Al2Ca2In (space group Immm, orthorhombic), keeping the Ca2Zn2In lattice by DFT-PBEsol => density of states within about 0.2 eV of the Fermi level 0.657 states/eV per atom, Drude plasma energy (mean over directions) 4.843 eV, resistivity times mean free path, ρλ (mean over directions) 13.53 10⁻¹⁶ Ω m²
AlBr2Cl (space group P1, triclinic) by vdW-DF3-opt1 => volume 25.2 Å³ per atom
Al4AsIn2PSb4 (space group Cm, monoclinic) by LAK (remark: doubtful: it includes the strain energy of another functional's geometry) => formation energy -0.26 eV per atom
HfSe6TiZr (space group P312, trigonal), at a pressure of 0.5 GPa by BEEF-vdW => volume 25.5 Å³ per atom
BrCl5Cs2Po (space group I4mm, tetragonal), biaxially strained by +3% in the (100) plane, cell otherwise fixed by DFT-PBEsol => mean electronic relative permittivity 3.201, long-wavelength refractive index (mean over directions) 1.789
Se2V3 (space group I4/mmm, tetragonal) by PBEsol+DMFT => largest lasting moment of a d shell in the paramagnet 0.262 μB, largest instantaneous moment of a d shell 1.923 μB, mass enhancement of the quasiparticles 1.320
Ru2VZn (space group Fm-3m, cubic), at a pressure of 10 GPa by DFT (LDA) => volume 12.4 Å³ per atom
Al4BP5 (space group R3m, rhombohedral) by SevenNet-0 (machine-learned potential) => bulk modulus 89 GPa